First-principles data

## tetragonal Hf$_{11}$SnN$_{16}$ (No. 81)
r2SCANh results
calculated energy gap including spin-orbit interaction: 2.20 eV
mass per unit volume: 12.59 g/cc
decomposition energy ΔE$_d$ (compound minus competing phases): 147 meV atom⁻¹